DFT-HSE06 predicts that Pb5Sn2S5Se2 in R3m has a formation energy of -0.52 eV/atom.

LAK predicts that Nb3AlC in Pm-3m has a formation energy of -0.27 eV/atom.

DFT-PBEsol gives CdAg2SnTe4 in I-42m a formation energy of -0.15 eV/atom.

MS1 predicts that Au3Cu2Ag in C2/m (remark: doubtful: it includes the strain energy of another functional's geometry) has a formation energy of -0.06 eV/atom.

r2SCAN+SOC predicts that YZr2N3 in P-3m1 has a formation energy of -1.97 eV/atom.

N12 gives NbGeP in P4/nmm a formation energy of -0.69 eV/atom.

MACE-MPA-0 (machine-learned potential) predicts that ordered Mg0.5Hg0.5Se in C2/m has a formation energy of -0.67 eV/atom.

DFT-PBEsol predicts that ordered IrIn0.5Ga0.5 in P4/mmm has a formation energy of -0.24 eV/atom.

DFT-PBEsol predicts that CeZn2GaAl in Imm2 has a formation energy of -0.39 eV/atom.

DFT-r2SCAN predicts that Al2Se2Te in I41md has a formation energy of -0.88 eV/atom.

rMS-RPBEl predicts that B11 TiAu in P4/nmm has a formation energy of -0.53 eV/atom.

DFT-PBEsol predicts that ScAlN2 in Pmmn has a formation energy of -1.65 eV/atom.